Compound & Symmetry & System & Method & Remark & Result \\
\hline
hexagonal GaN & - & complex formed by the fluorine interstitial and a germanium dopant on a gallium site ($\mathrm{F_{i}}$–$\mathrm{Ge_{Ga}}$), charge +1, spin 1/2, about C1 symmetry, nucleus: Ga with 4 N at 1.94 to 2.00 Å, 1.94 Å from the atom with the most spin & r²SCAN on HSE06 geometries & this charge is never the stable one & ⁶⁹Ga quadrupolar coupling constant C$_Q$ -17.7 MHz; atomic spin population (Voronoi partitioning) -0.008 electrons \\
beta-Ga$_2$O$_3$ & C2/m & complex formed by a zinc dopant on a gallium site and a silicon dopant on a gallium site ($\mathrm{Zn_{Ga}}$–$\mathrm{Si_{Ga}}$), charge +1, spin 1/2, on the Ga site with 4 O at a mean 1.84 Å and the Ga site with 4 O at a mean 1.84 Å, about C1 symmetry, nucleus: Ga with 6 O at 1.93 to 2.07 Å, 2.03 Å from the atom with the most spin & hybrid DFT (HSE06) & - & ⁶⁹Ga quadrupolar coupling constant C$_Q$ 11.6 MHz; EFG asymmetry parameter η 0.86; atomic spin population (Voronoi partitioning) -0.006 electrons; s-projected spin magnetization within the atom's PAW sphere -0.003 electrons; p-orbital spin population in the atom's PAW sphere -0.005 electrons \\